DFT results

| Formula | Symmetry | Theory | Remark | Mixing enthalpy with respect to Pnma SnSe and Pnma PbSe [meV atom⁻¹] |
|---|---|---|---|---|
| SnPbSe2 | Pmc21 | r2SCAN+rVV10 | doubtful: it includes the strain energy of another functional's geometry | 9.805 |